Calculated properties

When AgAuClI [Pmm2] is calculated with PBE+D3(BJ), the calculated bandgap is 0.17 eV. We ran DFT (r2SCAN) on CdZnTe2 [P-4m2] (+2.4% biaxial strain in the (110) plane, other dimensions held) (remark: without LO-TO splitting) and found that its highest optical phonon frequency at Γ is 158 cm⁻¹. We ran DFT-PBEsol on NZr [P6_3/mmc] (biaxial ε_∥ = -1%, (11-20) plane) and found that its mean density of states in a window of roughly ±0.2 eV centred on E_F is 0.253 states/eV per atom, its E(ε) − E(0) is 4.372 meV/atom and its mean biaxial stress (tension positive) is -5.918 GPa. When C4Si3Zr [P3m1] is calculated with DFT-PBEsol, the density ρ is 3.963 g/cm³, the mean nearest-neighbor separation is 1.938 Å, the cell parameter a is 3.179 Å, the cell length c is 21.40 Å and the average distance from the Zr site to its 4 nearest neighbors is 2.114 Å.